First-principles data

orthorhombic HfTe5 [Cmcm], vanadium replacing Hf, 1 in 6 / r2SCANh (remark: doubtful: the k-mesh, or the interpolation on it, may be too coarse) / net spin magnetic moment per cell 3 Bohr magnetons
Ba3W2O9 [R-3c], Mg substituting for W, 1 in 4 / r²SCAN / net spin magnetic moment per cell 4 Bohr magnetons / largest atomic spin magnetic moment 0.769 Bohr magnetons
monoclinic CdMg3O8Sn2 [C2/m], In_Sn defect, 1 in 4 / HLE17 / net spin magnetic moment per cell 0.995 Bohr magnetons / largest atomic spin magnetic moment 0.218 Bohr magnetons
Ba2Mn2As2O [C2/m], neutral As vacancy, 28-atom cell / r²SCAN (remark: doubtful: the moment doesn't fit the electron count, so bands are partly filled on this k-mesh) / net spin magnetic moment per cell 0.501 Bohr magnetons / largest atomic spin magnetic moment 3.925 Bohr magnetons
Sr4CaTe5 [I4/mmm], neutral Sr vacancy (site 2 of 2), 30-atom cell / GGA-PBEsol (remark: doubtful: the moment doesn't fit the electron count, so bands are partly filled on this k-mesh) / net spin magnetic moment per cell 1.199 Bohr magnetons / largest atomic spin magnetic moment 0.452 Bohr magnetons
NiTl2OsO6 [Fm-3m], Ga substituting for Ni, 1 in 4 / GGA-PBEsol (remark: not the ground state; doubtful: the moment doesn't fit the electron count, so bands are partly filled on this k-mesh) / net spin magnetic moment per cell 6.556 Bohr magnetons / largest atomic spin magnetic moment 1.606 Bohr magnetons
MgHgZn2S4 [R3m], I substituting for S (next to 1 Hg and 3 Mg), 1 in 16 / r²SCAN (remark: doubtful) / net spin magnetic moment per cell 0.333 Bohr magnetons / largest atomic spin magnetic moment 0.033 Bohr magnetons
monoclinic AlCuSTe [Cc], Bi_Te defect, 1 in 8 / DFT-LDA / net spin magnetic moment per cell 0.924 Bohr magnetons / largest atomic spin magnetic moment 0.418 Bohr magnetons
tilasite (AsCaFMgO4), Na_Ca defect, 1 in 4 / GGA-PBEsol / net spin magnetic moment per cell 0.996 Bohr magnetons / largest atomic spin magnetic moment 0.166 Bohr magnetons
hexagonal InN, Ag_In defect, 1 in 18 / DFT-LDA / net spin magnetic moment per cell 2 Bohr magnetons / largest atomic spin magnetic moment 0.381 Bohr magnetons
orthorhombic Cu3S2Te2V [Cmm2], neutral Cu_S defect, 32-atom cell / r2SCAN+D3(BJ) / net spin magnetic moment per cell 1 Bohr magnetons / largest atomic spin magnetic moment 0.878 Bohr magnetons
hexagonal AlHNaP [P63mc], neutral V_P defect, 72-atom cell / r2SCAN+D3(BJ) (remark: doubtful) / net spin magnetic moment per cell 0.500 Bohr magnetons / largest atomic spin magnetic moment 0.014 Bohr magnetons
monoclinic MnNa2O4Si [Pc], neutral Mn_i defect, 32-atom cell / mBEEF / net spin magnetic moment per cell 23.07 Bohr magnetons / largest atomic spin magnetic moment 4.496 Bohr magnetons
trigonal Cd2MgSSe2 [P3m1], Bi_Se defect (next to 3 Cd and 3 Mg), 1 in 18 / r²SCAN (remark: doubtful: the moment doesn't fit the electron count, so bands are partly filled on this k-mesh) / net spin magnetic moment per cell 0.778 Bohr magnetons / largest atomic spin magnetic moment 0.218 Bohr magnetons
BeZnS2 [I-42d], Ga substituting for Zn, 1 in 8 / GGA-PBEsol (remark: doubtful) / net spin magnetic moment per cell 0.108 Bohr magnetons / largest atomic spin magnetic moment 0.034 Bohr magnetons
trigonal AlGa2InSe4 [P3m1], neutral Al_Se defect (site 3 of 8), 48-atom cell / rVV10 (remark: doubtful: the moment doesn't fit the electron count, so bands are partly filled on this k-mesh) / net spin magnetic moment per cell 0.750 Bohr magnetons / largest atomic spin magnetic moment 0.112 Bohr magnetons
monoclinic HgS4SeZn4 [Cm], neutral V_Zn defect (site 4 of 4), 30-atom cell / GGA-PBEsol (remark: doubtful: the moment doesn't fit the electron count, so bands are partly filled on this k-mesh) / net spin magnetic moment per cell 1.37 Bohr magnetons / largest atomic spin magnetic moment 0.151 Bohr magnetons
tetragonal CdNa2SnTe4 [I-4], Bi_Sn defect, 1 in 4 / GGA-PBEsol (remark: doubtful: the moment doesn't fit the electron count, so bands are partly filled on this k-mesh) / net spin magnetic moment per cell 0.831 Bohr magnetons / largest atomic spin magnetic moment 0.085 Bohr magnetons
trigonal AgF6KZr [P312], neutral Ag_i defect, 27-atom cell / rMS-RPBEl / net spin magnetic moment per cell 1 Bohr magnetons / largest atomic spin magnetic moment 0.190 Bohr magnetons
InAl5As6 [R3], neutral As vacancy (site 3 of 4), 24-atom cell / GGA-PBEsol (remark: doubtful) / net spin magnetic moment per cell 0.317 Bohr magnetons / largest atomic spin magnetic moment 0.020 Bohr magnetons
orthorhombic AsGa4NP2 [Pmm2], Si_As defect, 1 in 4 / OFR2 (remark: doubtful) / net spin magnetic moment per cell 0.259 Bohr magnetons / largest atomic spin magnetic moment 0.029 Bohr magnetons
orthorhombic AgK2Se4V [Fddd], As_Se defect, 1 in 16 / optB88-vdW / net spin magnetic moment per cell 1 Bohr magnetons / largest atomic spin magnetic moment 0.473 Bohr magnetons
cubic CdO2 [Pa-3], neutral V_Cd defect, 24-atom cell / DSH (remark: doubtful) / net spin magnetic moment per cell 0.250 Bohr magnetons / largest atomic spin magnetic moment 0.065 Bohr magnetons
trigonal Pb6S5Te [P-3m1], neutral V_Pb defect (site 2 of 3), 36-atom cell / GGA-PBEsol (remark: doubtful) / net spin magnetic moment per cell 0.396 Bohr magnetons / largest atomic spin magnetic moment 0.017 Bohr magnetons